First-principles data

With r2SCAN+D3(BJ)-ATM, we obtain for a Sr<sub>Sc</sub> center in La<sub>2</sub>ScAlO<sub>6</sub> (P2<sub>1</sub>/c, No. 14) (1 of 4 replaced) a net spin moment of the cell of 1 μB and a largest spin moment on one atom of 0.119 μB. With HSE03, we obtain for a neutral Mn-on-Mg antisite (next to 10 Mg and 2 Mn) in Mg14MnBi (P-6m2) (32-atom cell) (remark: doubtful) a net spin moment of the cell of 12.22 μB. Calculations on P substituting for O (1-fold site) in SeO2 (P212121) (1 in 16) with r2SCAN+rVV10 yield a net spin moment of the cell of 1 μB and a largest spin moment on one atom of 0.484 μB. With DFT-r2SCAN, we obtain for Cr substituting for Mg in wurtzite MgSe (P63mc) (1 in 24) a net spin moment of the cell of 4 μB and a largest spin moment on one atom of 3.595 μB. With r2SCAN+D3(BJ), we obtain for a Vac<sub>Ru</sub><sup>0</sup> center in LiSc<sub>2</sub>RuO<sub>6</sub> (P2<sub>1</sub>/c, No. 14) (40 atoms per supercell) (remark: not the ground state) a net spin moment of the cell of 4 μB and a largest spin moment on one atom of 1.196 μB. Calculations on a neutral Li vacancy (next to 4 Li and 4 Mg) in Li2MgSi (F-43m) (64-atom cell) with DFT-PBEsol (remark: doubtful: the moment doesn't fit the electron count, so bands are partly filled on this k-mesh) yield a net spin moment of the cell of 1.245 μB and a largest spin moment on one atom of 0.052 μB. With r2SCAN+D3(BJ), we obtain for a Tl<sub>Hg</sub> center in Mg<sub>2</sub>HgZnS<sub>4</sub> (P3m1, No. 156) (1 of 4 replaced) (remark: doubtful: the moment doesn't fit the electron count, so bands are partly filled on this k-mesh) a net spin moment of the cell of 0.778 μB and a largest spin moment on one atom of 0.166 μB. Calculations on a Hg<sub>Ga</sub> center (site 2 of 4) in Ga<sub>4</sub>Al<sub>4</sub>TeSe<sub>7</sub> (P3m1, No. 156) (1 of 16 replaced) with r2SCAN+rVV10 (remark: doubtful: the moment doesn't fit the electron count, so bands are partly filled on this k-mesh) yield a net spin moment of the cell of 0.558 μB and a largest spin moment on one atom of 0.039 μB. With r2SCAN+rVV10, we obtain for Ge substituting for As in BaZrAs2O8 (C2/m) (1 in 8) a net spin moment of the cell of 1 μB and a largest spin moment on one atom of 0.754 μB. Calculations on a Va<sub>Zr</sub><sup>0</sup> center in ZrVPt<sub>6</sub> (P4/mmm, No. 123) (32 atoms per supercell) with DFT-PBEsol (remark: doubtful) yield a net spin moment of the cell of 2.486 μB. With DFT-r2SCAN, we obtain for a S<sub>O</sub> center (site 1 of 3) in Ba<sub>2</sub>CuSi<sub>2</sub>O<sub>7</sub> (P-42<sub>1</sub>m, No. 113) (1 of 28 replaced) a net spin moment of the cell of 4 μB and a largest spin moment on one atom of 0.691 μB. Calculations on substitutional vanadium on the cadmium site (next to 3 S and 1 Te) in MgCd<sub>2</sub>STe<sub>2</sub> (P3m1, No. 156) (1 of 8 replaced) with r2SCAN+D3(BJ) yield a net spin moment of the cell of 3 μB and a largest spin moment on one atom of 2.458 μB.